{"formula": "Bi2Sr2O2Te3", "sg": "C2/m", "xc": "PBEsol", "lowest optical phonon at the zone centre (negative if imaginary) [cm⁻¹]": 46.21}
{"formula": "Cd4Mg3S4Se3", "sg": "P1", "case": "neutral S vacancy (V_S) (next to 1 Cd and 3 Mg), 28-atom cell", "xc": "HSE06", "computed widest gap near the Fermi level [eV]": 2.303, "computed gap between filled and empty levels [eV]": 2.303}
{"formula": "A15 V3Pt", "sg": "Pm-3n", "case": "Ta substituting for V, 1 in 24", "xc": "r2SCAN+SOC", "remark": "doubtful: it includes the strain energy of another functional's geometry", "substitution energy [eV]": 0.19}
{"formula": "ZnCu2Sr2(100) surface", "sg": "Immm", "case": "4.2 Å film", "xc": "PBEsol", "surface energy [J/m2]": 0.67}
{"formula": "Cu3CsS2", "sg": "P-3m1", "case": "neutral Cs vacancy (V_Cs), 36-atom cell, from the pure elements", "xc": "vdW-DF3-opt1", "defect formation energy [eV]": 3.53}
{"formula": "nine-layer rhombohedral barium ruthenate", "case": "Hf-on-Ru substitution (Hf_Ru) (site 1 of 2), 1 in 6", "xc": "r2SCAN+SOC", "density of states within about 0.4 eV of the Fermi level [states/eV per atom]": 0.549}
{"formula": "LaRuPd2Al4", "sg": "R-3m", "case": "neutral Al-on-Ru antisite, 32-atom cell, from the pure elements", "xc": "MS0", "remark": "doubtful: it includes the strain energy of another functional's geometry", "defect formation energy [eV]": 1.80}
{"formula": "InAu5Pd6(001) surface", "sg": "Immm", "case": "18.7 Å film", "xc": "r²SCAN", "surface energy [J/m2]": 1.35}
{"formula": "CdZnCa4N4", "sg": "Cmmm", "xc": "PBEsol", "longitudinal speed of sound in a polycrystal [km/s]": 6.045, "transverse speed of sound in a polycrystal [km/s]": 3.401, "elastic Debye temperature [K]": 444.6}
{"formula": "Zn3PdBa4", "sg": "Pmm2", "case": "neutral Zn vacancy (V_Zn) (site 1 of 3), 32-atom cell", "xc": "WC", "density of states within about 0.4 eV of the Fermi level [states/eV per atom]": 0.804}
{"formula": "L12 Pt3Cr(311) surface", "case": "7.0 Å film", "xc": "HISS", "remark": "doubtful: the result may have an error that comes from the set-up or the analysis", "largest spin moment on one atom [μB]": 3.583}
{"formula": "RhZrMg", "sg": "P4/nmm", "xc": "r2SCAN+D3(BJ)-ATM", "volume [Å³/atom]": 17.9}